Calculated properties

formula & symmetry & case & method & remark & theoretical energy band gap [eV] & experimental value \\
\hline
MgAgInSn & F-43m & - & PBE & - & 0.00 & - \\
ZnFe2Se4 & Fd-3m & - & WC & not the ground state & 0.00 & - \\
ordered In0.5Al0.5N & R-3m & +1% (0001) biaxial strain, out-of-plane dimension fixed & HSE06@PBE & - & 2.82 & In0.5Al0.5N (alloy, wurtzite, P63mc): optical gap 2.56 eV (film, sputtered on sapphire, degenerate n-type 10^20-10^21 cm-3, Burstein-Moss shifted) \\
VCo2NiSi2 & P21/m & - & SCAN & - & 0.00 & - \\